Computed values

crystal	space group	case	functional	result
ordered Cd0.625Hg0.375S	No. 156	biaxially strained by -3% in the (0001) plane, cell otherwise fixed	PET-MAD-S 1.6+D3(BJ) (machine-learned potential)	lowest optical phonon at the zone centre (negative if imaginary) 10.94 cm⁻¹
CsS2Sc	No. 164	-	DFT-LDA	bulk modulus 60 GPa